Simulation summary

According to r²SCAN, CaFe2Si2 (I4/mmm) (+1% uniaxial strain along [100]) has a density of states N(E) averaged over approximately EF ± 0.2 eV of 0.444 states/eV per atom, a degree of spin polarisation around EF of 38.20 %, a maximum site-projected spin moment of 2.279 Bohr magnetons, a strain energy per atom of 0.342 meV per atom and a uniaxial tensile stress (negative in compression) of 0.708 GPa.